| formula | space group | case | theory | remark | result |
|---|---|---|---|---|---|
| SrF2 (111) surface | - | reaction Sr(C2H5)* + F* → Sr vacancy + SrF(C2H5)(g) at a top Sr atom (originally bonded to 7 F), surface area of 1.29 nm² per cell | HSE06-D3(BJ)//r2SCAN+rVV10 | not checked against measurements | E_des(etch product) 6.30 eV |
| P21/c monoclinic HfO2 with cation-site Y (3.12%) and anion-site F (1.56%) | - | fully relaxed Hf31YO63F supercell, one special quasi-random structure | r²SCAN | not checked against measurements | short lattice constant of the pseudocubic cell 5.127 Å; pseudocubic lattice parameter bpc, with apc ≤ bpc ≤ cpc 5.188 Å; longest edge of the pseudocubic cell 5.305 Å |
| Al adatom on Al/Mo-terminated A15 Mo3Al(100) | - | non-reconstructed surface, lowest-γ termination | r²SCAN | not checked against measurements; may include the magnetism of the slab's underside; uses lower magnetic states in which it wasn't relaxed; this ideal face wouldn't be stable in equilibrium | Vineyard attempt frequency (along the slower of two perpendicular surface axes) 34 THz; magnitude of the saddle's imaginary frequency (along the slower of two perpendicular surface axes) 1.9 THz |
| tetragonal ZrO2 | - | interstitial carbon, chemical potentials referenced to the elemental phases | rev-vdW-DF2 with HSE06 band edges | a lower state may be missing; not checked against measurements | defect formation energy E^f for a mid-gap Fermi level 3.27 eV; most stable charge state with the Fermi level at midgap 4 e |
| NiSi2 | #225 | freestanding 1.34-nm-diameter nanowire oriented along the [110] direction, 41 atoms per unit cell, composition Ni14Si27 | PBEsol on rescaled r2SCAN geometries | this method missed its lab check on elements' work functions | Φ 4.67 eV |
| free pair of neutral selenium atoms | - | lowest electronic state found, interaction energy divided by the bare nuclear Coulomb repulsion | scalar-relativistic r2SCAN | not checked against measurements | interatomic screening function at 1.2 Å separation 0.00400; interatomic screening function at 1.3 Å separation 0.00273; interatomic screening function at 1.4 Å separation 0.00176; interatomic screening function at 1.5 Å separation 0.00104; interatomic screening function at 1.6 Å separation 0.000519; interatomic screening function at 1.8 Å separation -0.000123 |
| Si–N bond cleavage in the silicon oxynitride cluster model Si(OSiH3)3-NHSiH3 by OH⁻ in aqueous solution | - | 1 M etchant, 3 more waters treated explicitly, associative channel | ωB97M-V/C-PCM//B3LYP-D4 | this method missed its lab check; ωB97M-V's Si-N barriers are far below those from measured etch rates | Gibbs energy of activation at 25 °C taken as the largest increase from the reactants or any preceding minimum 38.8 kJ mol⁻¹; base-10 logarithm of the per-bond Eyring rate in s⁻¹ at 25 °C and an etchant concentration of 1 mol L⁻¹ 6.0 |
| tetragonal (P42/nmc) Hf0.5Zr0.5O2 with Ge on 18.8% of the cation sites | - | stress-free, one quasi-random Hf13Zr13Ge6O64 cell | HSE06 on r2SCAN+rVV10 geometries | not checked against measurements; the tetragonal cell is distorted, and is tetragonal only on average | calculated Eg (counting any defect levels) 5.38 eV |